First-principles data

With r2SCAN, we obtain for Hf2MnCo5B2 in #127 a mean Bader basin volume (Hf) of 12.0 Å³, a mean Bader basin volume (Mn) of 11.7 Å³, a mean Bader basin volume (Co) of 12.2 Å³ and a mean Bader basin volume (B) of 8.3 Å³.
With r2SCAN, we obtain for Ca2PuTiN4 in P2/m a mean Bader basin volume (Ca) of 11.7 Å³, a mean Bader basin volume (Pu) of 15.8 Å³, a mean Bader basin volume (Ti) of 8.4 Å³ and a mean Bader basin volume (N) of 14.5 Å³.
With r²SCAN+rVV10, we obtain for BaYCuTe3 in #63 a mean Bader basin volume (Ba) of 28.0 Å³, a mean Bader basin volume (Y) of 16.0 Å³, a mean Bader basin volume (Cu) of 16.3 Å³ and a mean Bader basin volume (Te) of 41.6 Å³.
Calculations on Cd3In2Te6 in #5 with r²SCAN+rVV10 yield a mean Bader basin volume (Cd) of 24.5 Å³, a mean Bader basin volume (In) of 24.6 Å³ and a mean Bader basin volume (Te) of 43.6 Å³.
Calculations on Ti8CoAl2 in #71 with r2SCAN yield a mean Bader basin volume (Ti) of 14.0 Å³, a mean Bader basin volume (Co) of 22.4 Å³ and a mean Bader basin volume (Al) of 23.0 Å³.
With r2SCAN, we obtain for AgAu5Zn6 in #71 a mean Bader basin volume (Ag) of 17.0 Å³, a mean Bader basin volume (Au) of 20.2 Å³ and a mean Bader basin volume (Zn) of 11.6 Å³.
With r²SCAN+U, we obtain for CaNi2O3(O2) in #59 a mean Bader basin volume (Ca) of 12.4 Å³, a mean Bader basin volume (Ni) of 9.1 Å³ and a mean Bader basin volume (O) of 13.9 Å³.
Calculations on Zr2CuGa3 in #8 with r2SCAN yield a mean Bader basin volume (Zr) of 15.5 Å³, a mean Bader basin volume (Cu) of 15.6 Å³ and a mean Bader basin volume (Ga) of 18.1 Å³.
With r²SCAN+U, we obtain for MgVP2O7 in #5 a mean Bader basin volume (Mg) of 4.9 Å³, a mean Bader basin volume (V) of 11.0 Å³, a mean Bader basin volume (P) of 2.6 Å³ and a mean Bader basin volume (O) of 14.2 Å³.
With r2SCAN, we obtain for BaPdPtSn2 in #119 a mean Bader basin volume (Ba) of 27.0 Å³, a mean Bader basin volume (Pd) of 23.2 Å³, a mean Bader basin volume (Pt) of 27.0 Å³ and a mean Bader basin volume (Sn) of 24.9 Å³.
With r²SCAN+rVV10, we obtain for La3ONTe2 in #62 a mean Bader basin volume (La) of 21.9 Å³, a mean Bader basin volume (O) of 13.8 Å³, a mean Bader basin volume (N) of 17.6 Å³ and a mean Bader basin volume (Te) of 45.6 Å³.
With r2SCAN, we obtain for BaPd4BiP2 in #123 a mean Bader basin volume (Ba) of 26.7 Å³, a mean Bader basin volume (Pd) of 19.6 Å³, a mean Bader basin volume (Bi) of 24.2 Å³ and a mean Bader basin volume (P) of 21.1 Å³.
Calculations on La6In5Bi in Immm with r2SCAN yield a mean Bader basin volume (La) of 26.2 Å³, a mean Bader basin volume (In) of 35.0 Å³ and a mean Bader basin volume (Bi) of 39.6 Å³.
With r2SCAN, we obtain for La2Pd4Al5 in Fmmm a mean Bader basin volume (La) of 22.3 Å³, a mean Bader basin volume (Pd) of 27.1 Å³ and a mean Bader basin volume (Al) of 12.2 Å³.
With r2SCAN, we obtain for ZrTiCSe in #186 a mean Bader basin volume (Zr) of 12.8 Å³, a mean Bader basin volume (Ti) of 9.3 Å³, a mean Bader basin volume (C) of 14.8 Å³ and a mean Bader basin volume (Se) of 22.9 Å³.
With r²SCAN+U, we obtain for Lu3U2O10 in C2/m a mean Bader basin volume (Lu) of 11.3 Å³, a mean Bader basin volume (U) of 14.0 Å³ and a mean Bader basin volume (O) of 12.1 Å³.
With r2SCAN, we obtain for Ti4SiN2 in #63 a mean Bader basin volume (Ti) of 9.8 Å³, a mean Bader basin volume (Si) of 21.7 Å³ and a mean Bader basin volume (N) of 11.8 Å³.
With r2SCAN, we obtain for La2RhCuZn4 in #38 a mean Bader basin volume (La) of 22.3 Å³, a mean Bader basin volume (Rh) of 21.3 Å³, a mean Bader basin volume (Cu) of 16.6 Å³ and a mean Bader basin volume (Zn) of 18.0 Å³.
Calculations on Ca5Ag2Au2 in Cmce with r2SCAN yield a mean Bader basin volume (Ca) of 15.7 Å³, a mean Bader basin volume (Ag) of 44.0 Å³ and a mean Bader basin volume (Au) of 39.4 Å³.
Calculations on NiPtSn in #11 with r2SCAN yield a mean Bader basin volume (Ni) of 11.7 Å³, a mean Bader basin volume (Pt) of 19.9 Å³ and a mean Bader basin volume (Sn) of 15.3 Å³.
With r2SCAN, we obtain for Sc5Mg2Pd2In in P4/mbm a mean Bader basin volume (Sc) of 14.2 Å³, a mean Bader basin volume (Mg) of 18.1 Å³, a mean Bader basin volume (Pd) of 38.5 Å³ and a mean Bader basin volume (In) of 40.1 Å³.
Calculations on Ni2Al5 in #194 with r2SCAN yield a mean Bader basin volume (Ni) of 26.9 Å³ and a mean Bader basin volume (Al) of 8.7 Å³.
With r2SCAN, we obtain for Rb3ThF7 in #8 a mean Bader basin volume (Rb) of 26.2 Å³, a mean Bader basin volume (Th) of 18.0 Å³ and a mean Bader basin volume (F) of 17.6 Å³.
With r2SCAN, we obtain for Cs3(BF4)F2 in #36 a mean Bader basin volume (Cs) of 38.4 Å³, a mean Bader basin volume (B) of 1.0 Å³ and a mean Bader basin volume (F) of 18.1 Å³.